vacant O site in amorphous In2O3 (mean across 12 O positions with 4-fold coordination by In) was studied in HSE06 (remark: a learned potential made the glass; not checked against measurements), where its lowest single-hop vacancy migration barrier, charge +2 equals 0.56 eV.